{"formula": "hydroxylated monoclinic HfO2 (-111) facet with 2.3 terminal OH and 2.3 μ-OH groups per nm²", "case": "surface Hf atom (bonded to 6 O, and to F of the adsorbate; 1.9 Å below the adsorbate-free surface's top heavy atom) beside intact adsorbed CHF3, at a coverage of 0.76/nm²", "xc": "HSE06 ΔSCF on r2SCAN+rVV10 geometries", "remark": "its lab check passed, but had no case like this; its calibration, in a metal, may not carry over; less sure for a transition metal in a compound", "Hf 4f7/2 core-level binding energy (CLBE, from the surface's pre-adsorption vacuum level, aligned to one measured peak) [eV]": 21.57}